Simulation summary

a mean-field microkinetic model on r2SCAN+rVV10//rev-vdW-DF2 (worse than guessing on published processes) run on thermal atomic layer deposition of iridium on Ir(111) with Ir(MeCp)(cod) as precursor and H2O2 as co-reactant, doses: 10 Pa for 2 s then 100 Pa for 10 s, with 5 s purges, cod: 1,5-cyclooctadiene (remark: this model missed its lab check; the model has no sink for the precursor's carbon, so any that stays limits growth; self-limited growth) finished: net growth per cycle (GPC) of Ir at 400 °C = 1.3 atoms/nm²
a mean-field microkinetic model on RPBE//rev-vdW-DF2 (worse than guessing on published processes) run on thermal ALD of IrSi on Si-terminated IrSi(011) (axes b < a < c) from Ir(EtCp)(cod), then SiH2I2, doses: 10 Pa for 2 s then 100 Pa for 10 s, with 5 s purges, cod: 1,5-cyclooctadiene (remark: this model missed its lab check; growth from the precursor alone may be false; the model has no sink for the precursor's carbon, so any that stays limits growth; some by-products' volatility is assumed; no growth of IrSi; that may be false, as this functional puts deposition too far uphill; not yet steady) finished: net growth per cycle (GPC) of Ir at 100 °C = 0.00 atoms/nm², net growth per cycle (GPC) of Si at 100 °C = 0.012 atoms/nm², net growth per cycle (GPC) of Ir at 200 °C = 0.00 atoms/nm², net growth per cycle (GPC) of Si at 200 °C = 0.013 atoms/nm²